Crystal	System	Functional	Remark	Activation energy of the reverse reaction from the separately adsorbed products [eV]
the reaction CH3CH2I* → CH2CH2I* + H* on Rh(111) precovered with 1.9 (Cp) per nm²	1.57 nm² cell	optB88-vdW//rev-vdW-DF2	the same calculation in rev-vdW-DF2 missed its lab check on clean surfaces' barriers; an adsorbed state may be short-lived; only an estimate, as no saddle converged; further bonds break past the saddle	0.72